Calculated properties

Formula  Symmetry  Case  Theory  Remark  WF [eV]
Al4CuRh5  No. 123  (110) face, 4.2 Å film  HISS  -  4.80
Heusler MnRu2Sn  -  (110) face, 6.5 Å film  hybrid DFT (HSE06)  not the ground state  4.28
Mn2Zn5  No. 15  (100) face, 11.7 Å film  r2SCAN+rVV10  not the ground state  4.38
W4Mo  I4/m  (100) surface, 10.6 Å film  r2SCAN+rVV10  -  4.35
CaNRhSi  No. 129  (100) face, 5.8 Å film  DFT (PBEsol)  -  3.81
In2SbSe  No. 123  (110) face, 14.8 Å film  DFT (PBEsol)  -  4.36
BiInMgSn  -  slab cut parallel to the (110) plane, about 7 Å thick (on the ordered crystal's own axes)  DFT (r2SCAN)  -  4.10
La3Pd2Ag  R-3c  (11-20) surface, 11.5 Å film  DFT (PBEsol)  -  2.60
NbSb4V  No. 8  (010) face, 3.6 Å film  vdW-DF2  -  4.57
Ir5Pt  No. 65  (010) face, 5.8 Å film  DFT (r2SCAN)  -  5.58
Y2Ni2Sn  P4/mbm  (100) surface, 10.9 Å film  WC  -  2.46
Cu7GaSi2  I4/mmm  (100) surface, 5.9 Å film  r2SCAN+SOC  -  4.61
AsP  No. 12  two-dimensional (2D) nanosheet, 5 layers  HSE06+D3(BJ)  -  4.34
TiTa2Ru4Al  R-3m  (11-20) surface, 6.5 Å film  r2SCAN+SOC  -  4.70
Co7Ir  No. 166  (11-20) face, 5.1 Å film  DFT (r2SCAN)  doubtful: the cells may be in different spin or electronic states, so their differences needn't come from the stated change  4.52
AsBi2Te  No. 166  (10-10) face, 7.8 Å film  DFT (r2SCAN)  -  4.42
Cr2NbSe6  -  two-dimensional (2D) nanosheet  DFT (LDA)  -  5.45
Ag2Au6Ge  No. 65  (010) face, 7.0 Å film  hybrid DFT (HSE06)  -  4.82
IrRhSiZn  No. 216  (110) face, 8.4 Å film  hybrid DFT (HSE06)  -  5.01
Ca3CuN2O  No. 123  (110) face, 7.4 Å film  r2SCAN+rVV10  -  3.40
YTi2S4I  P4/mmm  (101) surface, 8.3 Å film  DFT (PBEsol)  doubtful: the cells may differ in a second way, such as a distortion that only some of them made, so their differences needn't come from the stated change  4.83
EuRhSi3  I4mm  (100) surface, 6.2 Å film  DFT (r2SCAN)  -  3.97
SrNiGa3  I4mm  (100) surface, 6.4 Å film  HSE12s  -  3.62
HfGe  -  (001) film, about 10 Å thick, with Pb for the outermost Ge  DFT (PBEsol)  -  4.03